Computed values

Calculations on half-Heusler MgNiBi with LAK (remark: not checked against measurements) yield an areal ballistic conductance for transport normal to the (001) plane of 0.667 ×10¹⁵ S/m², an areal ballistic conductance for transport normal to the (110) plane of 0.655 ×10¹⁵ S/m², an areal ballistic conductance for transport normal to the (111) plane of 0.684 ×10¹⁵ S/m² and a mean ballistic G/A, averaged over all planes of 0.669 ×10¹⁵ S/m².
With r²SCAN on HSE06 geometries, we obtain for a substitutional vanadium atom in Si (silicon) (charge -1, spin 1, about Td symmetry, nucleus: Si with 3 Si at 2.34 Å and 1 V at 2.45 Å, 2.45 Å from the atom with the most spin, mean of 4 alike) (remark: the isotropic part lacks core polarization) a ²⁹Si Fermi contact term of 45.5 MHz and a silicon-29 dipolar hyperfine coupling constant (A∥ − A_iso)/2 of 2.38 MHz.
With rev-vdW-DF2, we obtain for CH3CH(CH3)NH2 adsorbed on Ni/Si-terminated NiSi(010) (axes b < a < c) a shortest N–Si bond length between adsorbate and surface of 1.95 Å, a d_C–C of the adsorbed species of 1.52 Å and a r(C–N) within the adsorbate of 1.51 Å.
Calculations on an oxygen interstitial in quartz (silicon dioxide) (P3₂21) (total spin moment of 1 μB in the -1 charge state and 0 μB in the -2 charge state, with a metastable structure in the -1 charge state) with HISS (remark: from an extrapolated curve; such barriers missed their lab check, and real ones can be far lower) yield an Eb,p (classical, CC diagram, q = -2 before capture) of 1.63 eV.